{"formula": "cubic Li₂SrHg", "sg": "#225", "xc": "r2SCAN", "spectral bandwidth of optical hyperbolicity [eV]": 0.00, "C*": 20, "CIE L*": 75, "a* (redness/greenness)": 4, "color coordinate b*": 20, "lowest of the three principal plasma energies [eV]": 4.31}
{"formula": "WC-type TaC", "sg": "#187", "xc": "r2SCAN", "total magnetic moment per atom [Bohr magnetons per atom]": 0.33}
{"formula": "monoclinic Cd₂ZnTeO₆", "sg": "#14", "xc": "r2SCAN+rVV10", "remark": "without LO-TO splitting", "highest Γ-point phonon frequency [1/cm]": 703}
{"formula": "tetragonal ThNI", "sg": "#129", "xc": "r2SCAN+rVV10", "conduction-band density of states effective mass [m₀]": 1.06, "smallest principal value of the conduction-band effective mass tensor [m₀]": 0.56, "largest principal value of the conduction-band effective mass tensor [m₀]": 6.14, "energy separation to the next conduction band at the CBM [eV]": 0.64, "valence-band DOS effective mass [m₀]": 5.04, "mh* along the lightest direction [m₀]": 0.89}
{"formula": "rhombohedral K₄P₃H₇", "sg": "#146", "xc": "G0W0 from r2SCAN", "minimum direct G0W0 band gap (r2SCAN starting point) [eV]": 5.27, "G₀W₀/r²SCAN gap difference Eg(direct) − Eg(fundamental) [eV]": 0.00}
{"formula": "NaAsTe2", "sg": "R-3m", "xc": "HSE06", "computed Eg^dir [eV]": 1.54}
{"formula": "tetragonal Ag₂FeGaS₄", "sg": "#82", "xc": "r2SCAN+rVV10", "electron effective mass [m₀]": 4.45}
{"formula": "monoclinic MgAs₂O₄", "sg": "#14", "xc": "r2SCAN", "mean effective mass m* of the heavier charge carrier [m₀]": 5.01, "average effective mass m* of the heavier charge carrier relative to that of the lighter one": 4.15}
{"formula": "CdSb2Br2", "sg": "P-3m1", "xc": "r2SCAN", "computed EP at the smallest direct gap [eV]": 2.58, "computed absorption onset offset E_onset − Eg [eV]": 0.42}
{"formula": "orthorhombic Ga₇Sb₅Se₂I₂", "sg": "#44", "xc": "HSE06", "computed Eg [eV]": 0.87}
{"formula": "KNiGa8", "sg": "Fm-3m", "xc": "r2SCAN", "theoretical density [g/cm³]": 5.38, "decomposition energy (negative if stable) [meV/atom]": 101, "cohesive energy Ec [eV atom⁻¹]": 2.94, "N(EF) [per eV per atom]": 0.17}
{"formula": "TiPN3", "sg": "Cc", "xc": "r2SCAN", "total (electronic + ionic) dielectric constant": 11.4}
{"formula": "cubic Li₂PtSn", "sg": "#216", "case": "wavelength: 633, thickness: 10", "xc": "PBEsol", "lowest of the three principal plasma energies [eV]": 7.23, "ratio of the second-largest to the largest principal plasma energy": 1, "reflectance R at λ = 633 nm [%]": 86, "plasmonic FOM (−Re ε/Im ε) at 633 nm": 3.68, "CIE L*": 86, "a* (redness/greenness)": 1}
{"formula": "trigonal LaMg₂As₂", "sg": "#164", "xc": "phonons alone in r2SCAN, at 300 K", "r2SCAN electron mean free path at 300 K [nm]": 3.8}
{"formula": "CaAl", "sg": "Cmcm", "xc": "r2SCAN, from the optical spectrum", "ωp,intra [eV]": 4.26}
{"formula": "monoclinic Ca₃HgO₄", "sg": "#12", "xc": "r2SCAN+rVV10", "total magnetic moment per atom [Bohr magnetons per atom]": 0.00}